## Bi24V2O41 (P222, no. 16), lead dopant on a bismuth site (Pb_Bi)
the study of a defect (r²SCAN, against HSE06's band edges) results
formation energy of the defect with the Fermi level at mid-gap, under growth conditions that favour it: 0.10 eV

## AgHg2AlS4 (I-42m), Na on Hg's site
the study of a defect (r²SCAN, against HSE06's band edges) results
formation energy of the defect with the Fermi level at mid-gap, under growth conditions that favour it: 0.53 eV

## dolomite-type SrSn(BO3)2 (R-3), interstitial Mn
the study of a defect (r²SCAN, against HSE06's band edges) results
formation energy of the defect with the Fermi level at mid-gap, under growth conditions that favour it: 2.51 eV
interstitial formation energy at mid-gap (elemental reference): 1.50 eV

## moganite (SiO2) (C2/c, no. 15), interstitial sodium (Na_i)
the study of a defect (r²SCAN, against HSE06's band edges, with one trapped carrier's self-interaction removed) results
formation energy of the defect with the Fermi level at mid-gap, under growth conditions that favour it: -0.06 eV
interstitial formation energy at mid-gap (elemental reference): -1.01 eV

## Mg3ZnTe4 (P-43m), Sb on Te's site
the study of a defect (r²SCAN+rVV10, against HSE06's band edges) results
formation energy of the defect with the Fermi level at mid-gap, under growth conditions that favour it: 0.99 eV

## LuTa3O9 (P21/m, no. 11), interstitial silver (Ag_i)
the study of a defect (r²SCAN, against HSE06's band edges) results
formation energy of the defect with the Fermi level at mid-gap, under growth conditions that favour it: 1.01 eV
interstitial formation energy at mid-gap (elemental reference): 1.01 eV

## ordered Cd0.2Zn0.8Te0.8Se0.2 (Imm2, no. 44), chromium dopant on a zinc site (Cr_Zn)
the study of a defect (r²SCAN+rVV10, against HSE06's band edges) results
formation energy of the defect with the Fermi level at mid-gap, under growth conditions that favour it: 0.92 eV
E_form (lowest-energy defect site, midgap E_F, growth conditions favouring the defect): 0.92 eV

## BeSnP2 (I-42d, no. 122), interstitial copper (Cu_i)
the study of a defect (r²SCAN, against HSE06's band edges) results
formation energy of the defect with the Fermi level at mid-gap, under growth conditions that favour it: 1.53 eV
interstitial formation energy at mid-gap (elemental reference): 1.53 eV

## Sr2Bi2Se5 (P-3m1, no. 164), interstitial hydrogen (H_i)
the study of a defect (r²SCAN+rVV10, against HSE06's band edges) results
formation energy of the defect with the Fermi level at mid-gap, under growth conditions that favour it: 1.04 eV

## stannite Cu2ZnSiTe4 (I-42m), interstitial Se
the study of a defect (r²SCAN+rVV10, against HSE06's band edges) results
formation energy of the defect with the Fermi level at mid-gap, under growth conditions that favour it: 2.34 eV
interstitial formation energy at mid-gap (elemental reference): 1.60 eV

## triclinic WO3 (P-1), Ru on W's site
the study of a defect (r²SCAN, against HSE06's band edges) results
formation energy of the defect with the Fermi level at mid-gap, under growth conditions that favour it: 2.01 eV

## ordered Mg0.2Cd0.8Se (I-4, no. 82), interstitial cobalt (Co_i)
the study of a defect (r²SCAN+rVV10, against HSE06's band edges) results
formation energy of the defect with the Fermi level at mid-gap, under growth conditions that favour it: 1.43 eV
interstitial formation energy at mid-gap (elemental reference): 1.43 eV

## La3InO6 (Cmc21, no. 36), interstitial iron (Fe_i)
the study of a defect (r²SCAN, against HSE06's band edges) results
formation energy of the defect with the Fermi level at mid-gap, under growth conditions that favour it: 0.86 eV
interstitial formation energy at mid-gap (elemental reference): 0.86 eV

## spinel Mg2GeO4, interstitial copper (Cu_i)
the study of a defect (r²SCAN, against HSE06's band edges) results
formation energy of the defect with the Fermi level at mid-gap, under growth conditions that favour it: 4.29 eV
copper interstitial defect formation energy relative to the pure element, with the Fermi level at midgap: 4.29 eV

## Bi2MoO6 (Aea2, no. 41), interstitial selenium (Se_i)
the study of a defect (r²SCAN, against HSE06's band edges) results
formation energy of the defect with the Fermi level at mid-gap, under growth conditions that favour it: 2.49 eV
interstitial formation energy at mid-gap (elemental reference): 2.49 eV

## MgB9N (R-3m), Mn on B's site
the study of a defect (r²SCAN, against HSE06's band edges) results
formation energy of the defect with the Fermi level at mid-gap, under growth conditions that favour it: 4.59 eV
E_form (lowest-energy defect site, midgap E_F, growth conditions favouring the defect): 4.59 eV

## orthorhombic Y2TiO5 (Pnma), interstitial Ar
the study of a defect (r²SCAN, against HSE06's band edges) results
formation energy of the defect with the Fermi level at mid-gap, under growth conditions that favour it: 2.80 eV
interstitial formation energy at mid-gap (elemental reference): 2.80 eV

## ordered Ga0.5Al0.5Sb (P-4m2, no. 115), interstitial hydrogen (H_i)
the study of a defect (r²SCAN+rVV10, against HSE06's band edges) results
formation energy of the defect with the Fermi level at mid-gap, under growth conditions that favour it: 1.79 eV

## ordered CuInTe1.5S0.5 (C2, no. 5), interstitial beryllium (Be_i)
the study of a defect (r²SCAN+rVV10, against HSE06's band edges) results
formation energy of the defect with the Fermi level at mid-gap, under growth conditions that favour it: 3.08 eV
interstitial formation energy at mid-gap (elemental reference): 1.66 eV

## β-GeS2 (P21/c), Sb on Ge's site
the study of a defect (r²SCAN+rVV10, against HSE06's band edges) results
formation energy of the defect with the Fermi level at mid-gap, under growth conditions that favour it: 1.16 eV

## ordered InSb0.125As0.875 (F-43m, no. 216), interstitial oxygen (O_i)
the study of a defect (r²SCAN+rVV10, against HSE06's band edges) results
formation energy of the defect with the Fermi level at mid-gap, under growth conditions that favour it: 2.03 eV
interstitial formation energy at mid-gap (elemental reference): -0.89 eV

## CuGa3As2Te2 (P-4m2, no. 115), interstitial lithium (Li_i)
the study of a defect (r²SCAN+rVV10, against HSE06's band edges) results
formation energy of the defect with the Fermi level at mid-gap, under growth conditions that favour it: 0.89 eV
interstitial formation energy at mid-gap (elemental reference): -0.69 eV

## AgP15 (P-1, no. 2), iridium dopant on a phosphorus site (Ir_P)
the study of a defect (r²SCAN+rVV10, against HSE06's band edges) results
formation energy of the defect with the Fermi level at mid-gap, under growth conditions that favour it: 3.76 eV

## Bi6MoO12 (R-3), interstitial S
the study of a defect (r²SCAN, against HSE06's band edges) results
formation energy of the defect with the Fermi level at mid-gap, under growth conditions that favour it: -0.13 eV
interstitial formation energy at mid-gap (elemental reference): -1.05 eV

## Hf2ON2 (P1, no. 1), interstitial fluorine (F_i)
the study of a defect (r²SCAN, against HSE06's band edges) results
formation energy of the defect with the Fermi level at mid-gap, under growth conditions that favour it: 0.98 eV
interstitial formation energy at mid-gap (elemental reference): -3.53 eV

## wurtz-stannite Ag2CdSiS4, manganese dopant on a silver site (Mn_Ag)
the study of a defect (r²SCAN, against HSE06's band edges) results
formation energy of the defect with the Fermi level at mid-gap, under growth conditions that favour it: 0.37 eV

## Ag6GeO4(SO4) (I41/amd, no. 141), gallium dopant on a germanium site (Ga_Ge)
the study of a defect (r²SCAN, against HSE06's band edges) results
formation energy of the defect with the Fermi level at mid-gap, under growth conditions that favour it: 1.29 eV

## monoclinic ZrO2, copper dopant on a zirconium site (Cu_Zr)
the study of a defect (r²SCAN, against HSE06's band edges) results
formation energy of the defect with the Fermi level at mid-gap, under growth conditions that favour it: 1.30 eV

## BaGa2As2 (P21/c, no. 14), interstitial hydrogen (H_i)
the study of a defect (r²SCAN, against HSE06's band edges) results
formation energy of the defect with the Fermi level at mid-gap, under growth conditions that favour it: 1.40 eV

## ordered W0.75Mo0.25Se2 (P-6m2, no. 187), niobium dopant on a tungsten site (Nb_W)
the study of a defect (r²SCAN+rVV10, against HSE06's band edges) results
formation energy of the defect with the Fermi level at mid-gap, under growth conditions that favour it: -0.25 eV

## chalcopyrite ZnGeP2 (I-42d, no. 122), iron dopant on a germanium site (Fe_Ge)
the study of a defect (r²SCAN, against HSE06's band edges) results
formation energy of the defect with the Fermi level at mid-gap, under growth conditions that favour it: 1.24 eV

## Ag3AsS4 (Pmn21, no. 31), interstitial nickel (Ni_i)
the study of a defect (r²SCAN, against HSE06's band edges) results
formation energy of the defect with the Fermi level at mid-gap, under growth conditions that favour it: 1.75 eV
interstitial formation energy at mid-gap (elemental reference): 0.50 eV